Simulation summary

r2SCAN+SOC gives PtAg3HgCu3 (space group Pmmm) (remark: doubtful: it includes the strain energy of another functional's geometry) a ΔH_mix relative to PtHg4Cu3 (Pmmm) and PtAg4Cu3 (Pmmm) of -14.43 meV atom⁻¹. r2SCAN+SOC predicts that PtAg2Hg2Cu3 (space group Pmmm) (remark: doubtful: it includes the strain energy of another functional's geometry) has a ΔH_mix relative to PtHg4Cu3 (Pmmm) and PtAg4Cu3 (Pmmm) of -30.65 meV atom⁻¹.